* hexagonal VAlY3S7 (P63), at a temperature of 600 K: r2SCAN lattice thermal conductivity along the a axis within a single 100 nm grain 0.85 W/(m K), intragranular κ_lat along the b axis (grain size 100 nm) 0.85 W/(m K), lattice contribution to the thermal conductivity along c within one grain of size 100 nm 1.4 W/(m K)
* orthorhombic ZnHgSe2 (Pmn21), at a temperature of 300 K: r²SCAN+rVV10 lattice thermal conductivity along the a axis within a single 100 nm grain 1.2 W/(m K), intragranular κ_lat along the b axis (grain size 100 nm) 0.53 W/(m K), lattice contribution to the thermal conductivity along c within one grain of size 100 nm 0.87 W/(m K)
* hexagonal AlNiLa3S7 (P63), at a temperature of 300 K: r2SCAN lattice thermal conductivity along the a axis within a single 100 nm grain 1.0 W/(m K), intragranular κ_lat along the b axis (grain size 100 nm) 1.0 W/(m K), lattice contribution to the thermal conductivity along c within one grain of size 100 nm 1.6 W/(m K)
* orthorhombic AgKCO3 (Ibca), at a temperature of 300 K: r2SCAN lattice thermal conductivity along the a axis within a single 100 nm grain 1.3 W/(m K), intragranular κ_lat along the b axis (grain size 100 nm) 1.3 W/(m K), lattice contribution to the thermal conductivity along c within one grain of size 100 nm 1.1 W/(m K)
* tetragonal ZnHgMg2S4 (I-42m), at a temperature of 300 K: r2SCAN lattice thermal conductivity along the a axis within a single 100 nm grain 2.8 W/(m K), intragranular κ_lat along the b axis (grain size 100 nm) 2.8 W/(m K), lattice contribution to the thermal conductivity along c within one grain of size 100 nm 1.4 W/(m K)
* rhombohedral LuCsSe2 (R-3m), at a temperature of 600 K: r²SCAN+rVV10 lattice thermal conductivity along the a axis within a single 100 nm grain 1.3 W/(m K), intragranular κ_lat along the b axis (grain size 100 nm) 1.3 W/(m K), lattice contribution to the thermal conductivity along c within one grain of size 100 nm 0.90 W/(m K)
* orthorhombic HfCrCuS4 (Imma), at a temperature of 300 K: r2SCAN lattice thermal conductivity along the a axis within a single 100 nm grain 3.8 W/(m K), intragranular κ_lat along the b axis (grain size 100 nm) 3.7 W/(m K), lattice contribution to the thermal conductivity along c within one grain of size 100 nm 2.2 W/(m K)
* orthorhombic Y2CaGe4O12 (Cmme), at a temperature of 600 K: r2SCAN lattice thermal conductivity along the a axis within a single 100 nm grain 1.7 W/(m K), intragranular κ_lat along the b axis (grain size 100 nm) 1.5 W/(m K), lattice contribution to the thermal conductivity along c within one grain of size 100 nm 2.0 W/(m K)
* β-MnO2 (P42/mnm), at 600 K: r²SCAN+U lattice thermal conductivity along the a axis within a single 100 nm grain 14 W/(m K), intragranular κ_lat along the b axis (grain size 100 nm) 14 W/(m K), lattice contribution to the thermal conductivity along c within one grain of size 100 nm 27 W/(m K)
* orthorhombic Cr3BO6 (Pnma), at a temperature of 600 K: r²SCAN+U lattice thermal conductivity along the a axis within a single 100 nm grain 8.9 W/(m K), intragranular κ_lat along the b axis (grain size 100 nm) 8.9 W/(m K), lattice contribution to the thermal conductivity along c within one grain of size 100 nm 9.6 W/(m K)
* monoclinic YBa2S3 (C2/m), at a temperature of 600 K: r²SCAN+rVV10 (remark: metallic, and in good metals electrons carry most of the heat; the lattice part leaves out scattering by electrons, so may be too high) lattice thermal conductivity along the a axis within a single 100 nm grain 2.1 W/(m K), intragranular κ_lat along the b axis (grain size 100 nm) 2.0 W/(m K), lattice contribution to the thermal conductivity along c within one grain of size 100 nm 1.9 W/(m K)
* rhombohedral VGaF6 (R-3), at a temperature of 600 K: r²SCAN+U lattice thermal conductivity along the a axis within a single 100 nm grain 3.7 W/(m K), intragranular κ_lat along the b axis (grain size 100 nm) 3.7 W/(m K), lattice contribution to the thermal conductivity along c within one grain of size 100 nm 5.0 W/(m K)